formula; symmetry; theory; result
Cs3SrCu2Br9; P-3m1; r2SCAN+rVV10 shifted to the HSE06 gap; "refractive index in the long-wavelength limit 3.17; optical dielectric constant 10.1; n at 589 nm 1.36; long-wavelength refractive-index anisotropy 0.771; Δn at 589 nm 0.691; direct absorption onset at α = 1 μm⁻¹ 0.65 eV"
orthorhombic Al₄NiY; Cmcm; r2SCAN; "free-carrier plasma frequency 4.38 eV; root-mean-square Fermi velocity 6.09 ×10⁵ m/s; ρ0 × λ 16.8 ×10⁻¹⁶ Ω m²; ωp,min 2.91 eV; max. plasma freq. 5.14 eV; resistivity–mean free path product along the best axis 12.4 ×10⁻¹⁶ Ω m²"
monoclinic InAgK₂Cl₆; P2₁/c; r2SCAN+rVV10; "minimum In–Cl interatomic distance 2.52 Å; minimum Ag–Cl interatomic distance 2.68 Å; minimum K–Cl interatomic distance 3.11 Å"
Sr2Pd4GaSb3; P-4m2; r2SCAN; worst-axis ρ0λ 21.9 ×10⁻¹⁶ Ω m²